Crystal, System, Theory, Shortest Ir-Ir bond length in the cluster [Å], Shortest distance to a surface F atom [Å], qB(cluster) [e], Σm_Hirshfeld over the cluster atoms (spin only) [μB], Cluster adhesion energy referenced to the unrelaxed gas-phase cluster in its supported shape (positive means bound) [eV]
"a 4-atom Ir cluster on fluorinated α-Al2O3(0001), with 15.3 bridging F per nm²", lowest flat-lying form, r2SCAN+rVV10, 2.31, 3.31, 0.08, 8.0, 0.51